SevenNet-l3i5 (machine-learned potential) gives MgCu2SiSSe3 (space group P1) (P1 order with 67% unlike pairs) an atomic volume of 21.7 Å³ per atom.